indium zinc oxide (amorphous, 1 In per 2 Zn), 19 non-hydroxyl O atoms (those within 4 Å of the defect) at an O vacancy holding two H (charge +2; as one H on metal and a hydroxyl; the missing O was bonded to 1 In and 3 Zn; nearest metals Zn at 1.7 Å, In at 1.9 Å, Zn at 2.2 Å, Zn at 2.7 Å and In at 3.3 Å) | r²SCAN (remark: not checked against measurements; a learned potential made the glass; without the cell's charged background, about 0.2 eV higher per unit of positive charge) | mean initial-state ΔE_B(O 1s) relative to the same atoms with no defect 0.15 eV
monoclinic O2Zr in P21/c, No. 14, defect pair of nitrogen incorporated on the oxygen sublattice and chlorine incorporated on the oxygen sublattice, charge +3, spin 1/2, on the O site with 3 Zr at a mean 2.09 Å and the O site with 3 Zr at a mean 2.09 Å, about C1 symmetry, nucleus: Zr with 7 O at 2.07 to 2.29 Å, 3.02 Å from the atom with the most spin | PBEsol on HSE06 geometries (remark: the isotropic part lacks core polarization) | ⁹¹Zr dipolar hyperfine term T (A∥ = a_iso + 2T) -2.21 MHz
H-terminated Si(111) with 5.2 H per nm² replaced by F, one impact of a neutral 25 eV Ar atom, normal incidence, aimed 0.1 Å from the highest Si atom, on a line passing 0.10 Å from an H 1.5 Å above the top and 0.10 Å from an Si at the top, slab at 0 K | PBEsol on r²SCAN geometries (remark: not checked against measurements; one trajectory, not a mean) | post-impact energy of the relaxed slab and all species leaving it, kinetic energy excluded, with respect to the original slab and the isolated projectile 7.90 eV
initially bare rutile-phase GeO2(110) with O replaced by Br (2 Br per O) at an areal density of 5.6 O nm⁻², lateral cell area of 1.07 nm² | r²SCAN+rVV10 (remark: a rebuilt layer, which a real surface needn't reach; sensitive to the slab's thickness) | ⟨q_Bader⟩ before modification, lifted surface Ge bonded to 3 added Br 2.54 e | ⟨q_Bader⟩ after modification, lifted surface Ge bonded to 3 added Br 1.82 e | d_avg of uncleaved germanium–oxygen back bonds before the surface is modified (surface Ge subsequently raised and coordinated by 3 added Br) 1.866 Å | mean intact Ge–O back-bond length after modification for a raised surface Ge atom bound to 3 added Br 1.756 Å
ordered Sc0.125Al0.875N in Cm, No. 8, bismuth incorporated on the scandium sublattice, chemically ordered alloy | DD-RSH-CAM | zero-phonon energy for electron capture at a centre of charge +2 3.11 eV | reorganization energy for electron capture by the q = +2 defect 0.85 eV | mean phonon energy E_ph for capture of an electron by the +2 charge state 88 meV | lower bound on the electron–phonon coupling strength (Huang–Rhys S) for electron capture at defect charge +2 9.6 | classical electron capture barrier ΔE_b (initial charge +2) 1.51 eV | photoluminescence peak energy for radiative recombination of a conduction-band electron with the defect in charge state +2 2.26 eV
atomic I adsorbed on Si-terminated C54-TiSi2(111) precovered with 3.7 N(CH3)2 per nm², 1.36 nm² cell | optB88-vdW//rev-vdW-DF2 (remark: the same calculation in rev-vdW-DF2 missed its lab check on clean surfaces) | E_ads (negative if bound) -2.34 eV | change in adsorption energy relative to the clean surface (positive = weaker binding) 0.10 eV
β-Si3N4(0001) with NH2 and NH coverages of 6.0 and 6.0 nm⁻², etch step (*N)2SnF2 + HF(g) + H2O(g) → (*N)SnF3···*NH + H2O(g) (HF adding across the Sn-N back bond, with H2O as the proton's relay; once the site has reacted with 1 HF; Sn in place of the reacting Si atom; the site also has a dative bond to *NH2), periodic slab with a lateral area of 1.50 nm² | RPBE//r²SCAN+rVV10 (remark: r2SCAN+rVV10 missed its lab check on barriers; a proton is already shared or passed in the adsorbed state) | activation energy E_a with respect to the adsorbed reactant state 0.95 eV
vacant O site near the interface of orthorhombic-phase HfO2(100) on amorphous Al2O3, in orthorhombic HfO2, 0.1 Å from interface 2, at a mixed 1Al/2Hf coordinated site | r²SCAN (remark: one site in one model; the same calculation in HSE06 missed its lab check) | effective correlation energy U_eff at charge state +1 -0.63 eV | effective correlation energy U_eff at charge state 0 1.54 eV
reaction PF* → F* + P* on Ni/Si-terminated NiSi(010) (axes b < a < c) | RPBE//rev-vdW-DF2 | activation energy from the adsorbed reactant 0.80 eV
o-HfO2 in Pca21, No. 29, defect pair of fluorine incorporated on the oxygen sublattice and carbon incorporated on the oxygen sublattice, charge +2, spin 1/2, on the O site with 3 Hf at a mean 2.10 Å and the O site with 3 Hf at a mean 2.10 Å, about C1 symmetry, nucleus: O with 3 Hf at 2.04 to 2.12 Å, 2.71 Å from the atom with the most spin | HSE (remark: the electron may be partly the host's own) | ¹⁷O principal hyperfine coupling constant (smallest in magnitude) -4.03 MHz | oxygen-17 hyperfine interaction tensor eigenvalue with the middle absolute value -4.37 MHz | largest-magnitude principal value of the ¹⁷O hyperfine tensor -13.8 MHz | core contribution to the ¹⁷O Fermi contact term 2.08 MHz
4H-CSi, sulfur incorporated on the carbon sublattice, 4H polytype, charge +1, spin 1/2, on the hexagonal site of C, about Cs symmetry, nucleus: Si with 4 C at 1.88 to 1.89 Å, 2.71 Å from the atom with the most spin, mean of 2 alike | r²SCAN on HSE06 geometries | Voronoi atomic spin population ρ 0.053 electrons
indium gallium oxide (amorphous, 1 In per 5 Ga), O atom (bonded to 3 Ga; 2.02 Å from the defect) at an O vacancy (charge 0; the missing O was bonded to 3 Ga; nearest metals Ga at 1.5 Å, Ga at 1.6 Å, Ga at 2.1 Å, Ga at 3.3 Å and Ga at 3.4 Å) | LAK on r²SCAN geometries (remark: such values missed their lab check; a learned potential made the glass) | C_Q(¹⁷O) -6.26 MHz
bimolecular gas-phase abstraction step Cl + RhH(PF3)4 → Rh(PF3)4 + HCl | ωB97M-V//ωB97X-D3(BJ) (remark: this method missed its lab check on transition metals' reaction enthalpies) | ΔH of reaction at 298 K -112.7 kJ mol⁻¹ | free enthalpy of reaction Δ_rG at 100 °C and 1 bar -127.8 kJ mol⁻¹ | free enthalpy of reaction Δ_rG at 200 °C and 1 bar -131.7 kJ mol⁻¹ | free enthalpy of reaction Δ_rG at 300 °C and 1 bar -135.5 kJ mol⁻¹ | free enthalpy of reaction Δ_rG at 400 °C and 1 bar -139.2 kJ mol⁻¹
amorphous Ga-Zn oxide (Ga:Zn = 1:5), Zn atom (bonded to 4 O; to 5 O without the defect; 3.92 Å from the defect) at an O vacancy (charge 0; the missing O was bonded to 2 Ga and 1 Zn; nearest metals Ga at 1.5 Å, Ga at 1.5 Å, Zn at 2.1 Å, Zn at 3.0 Å and Zn at 3.4 Å) | HSE06 on r²SCAN geometries (remark: such values missed their lab check; a learned potential made the glass) | electric quadrupole interaction constant C_Q(⁶⁷Zn) -35.2 MHz
bare monoclinic WO3(001), etch step SOCl2(g) → 2 Cl (each on 1 W) + SO (on 1 O) (SOCl2 breaking its S-Cl bond), 1.08 nm² cell | r²SCAN+rVV10 | Cl-S separation at the saddle point (bond broken in the reaction) 2.75 Å | lower bound for the TS imaginary mode (magnitude) 158 1/cm
Ti2N in P42/mnm, B trapped at a vacancy of Ti, B next to 1 N | RPBE on rescaled r²SCAN geometries (remark: not checked against measurements) | binding energy of interstitial boron to the vacancy excluding ZPE (positive for attraction) 0.18 eV | vacancy trap binding energy for the boron interstitial (attraction positive, r2SCAN ZPVE included) 0.20 eV